{"compound": "Mo3Pd13 (111)", "space_group": "#38", "method": "RPBE", "remark": "on the MoPd3 side of (111), next to Mo and Pd", "RPBE dissociative adsorption energy of H2 (adjacent fragments) [eV]": -0.97}
{"compound": "Y3InO6", "space_group": "#148", "system": "point defect H_{i}", "method": "derived from HSE06, and from the study of a defect (r²SCAN, against HSE06's band edges)", "H⁺ formation energy at the hydrogen donor level [eV]": 1.87}